DFT results

Compound	Space group	System	Theory	Remark	Result	experiment
RuRh	R-3m	(11-20) surface, 6.7 Å film	DFT (PBE)	-	vacuum work function 4.18 eV	-
TiSnSe4	P2/m	-	PBE+D3(BJ)	-	mean atomic volume 23.4 Å3/atom	-
Mg3CdO4	P-43m	-	PBE+D3(BJ)	-	mean clamped-ion dielectric constant 3.590; mean long-wavelength refractive index 1.895; optical birefringence (extraordinary minus ordinary) 0.000	-
β-Sn3N4	P63/m	(0001) surface, 3.4 Å film	DFT (PBEsol)	-	surface energy 0.90 J/m^2	-
Cs4HfZrI7Br5	P1	-	DFT (PBEsol)	-	ΔE_mix vs. R-3m Cs4HfZrI12 and R-3m Cs4HfZrBr12 5.705 meV per atom	-
Ga2Cu	Fm-3m	-	DFT (PBEsol)	-	E_f -0.12 eV/atom	-
InAlP2	P-4m2	point defect In(Al) (q = 0), 32-atom cell, from the pure elements	PET-OMat-S (machine-learned potential)	-	E_f 0.77 eV	-
silver carbonate	P2_1/m	(001) face, 4.9 Å film	HSE06@PBE	-	calculated bandgap 2.90 eV	bulk Ag2CO3 (monoclinic, P21/m): band gap 2.5 eV
Mg3ZnTe4	P-43m	point defect Ag(Mg), 1 in 12	RPBE	doubtful	net spin magnetisation per cell 0.000 μB; max. atomic spin moment ms 0.000 μB	-
HfZrSe4	I-4m2	(100) face, 10.5 Å film	DFT (PBEsol)	-	valence band maximum below the vacuum level 5.78 eV	-
1T-hafnium disulfide	P-3m1	-	DFT-LDA	-	calculated smallest direct gap 1.626 eV	-
M'-type yttrium tantalate	-	(010) face, 10.8 Å film	DFT (PBE)	doubtful: it includes the strain energy of another functional's geometry	surface energy 0.63 J/m^2	-
ScIn3O6	R3	-	SevenNet-0 (machine-learned potential)	-	G_VRH 56.43 GPa; aggregate Young's modulus Y (VRH) 151.0 GPa; C11 253.6 GPa; C12 139.4 GPa; C13 109.6 GPa; C33 197.1 GPa	-
Al4GeO8	C2/m	point defect Al(i) (q = 0), 26-atom cell	HSE06@PBE	-	calculated widest gap in the density of states around EF 2.759 eV; calculated ε(lowest unoccupied) − ε(highest occupied) 1.242 eV; net spin magnetisation per cell 1 μB; max. atomic spin moment ms 0.160 μB	-
GeCrTe3	-	free-standing 2D crystal	hybrid DFT (HSE06)	-	calculated widest gap in the density of states around EF 1.186 eV; calculated ε(lowest unoccupied) − ε(highest occupied) 1.186 eV; max. atomic spin moment ms 3.446 μB	-
BaGaSn4	P3m1	-	rVV10	doubtful	electronic DOS in a window of about ±0.4 eV centered on the Fermi energy 0.472 states/eV per atom	-
NiCuAl2	Imm2	(100) face, 8.2 Å film	DFT (PBE)	doubtful: it includes the strain energy of another functional's geometry	surface energy 1.45 J/m^2	-
potassium molybdate	P-1	-	DFT (r2SCAN)	-	calculated widest gap in the density of states around EF 4.747 eV; calculated ε(lowest unoccupied) − ε(highest occupied) 4.747 eV	-
InSb3Te6	R3m	point defect Cl(Te) (site 2 of 6), 1 in 24	DFT-LDA	doubtful	electronic DOS in a window of about ±0.4 eV centered on the Fermi energy 0.214 states/eV per atom	-
CdI2-type tin diselenide	-	free-standing 2D crystal, 3 layers	DFT-LDA	-	valence band maximum below the vacuum level 6.12 eV	-
8H-zinc sulfide	-	point defect P(S) (site 3 of 4), 12.5% P	WC	-	calculated widest gap in the density of states around EF 0.828 eV; calculated ε(lowest unoccupied) − ε(highest occupied) 0.000 eV	undoped ZnS (8H, P63mc): band gap 3.83 eV
Sn3Se2S4	P-1	-	PBE+D3(BJ)	-	unit-cell parameter a 6.451 angstrom; b lattice parameter 6.451 angstrom; lattice parameter c 6.959 angstrom; D_calc 5.018 g/cc; mean nearest-neighbour distance 2.609 angstrom; mean spacing of neighbouring layers 5.897 angstrom	-
tungsten	-	(110) face, 11.3 Å film	SevenNet-l3i5 (machine-learned potential)	-	surface energy 3.32 J/m^2	W (Im-3m): mean surface energy 2.9 J/m²
hafnium germanate	Cmmm	(100) face, 6.5 Å film	DFT (PBE)	-	surface energy 0.62 J/m^2	-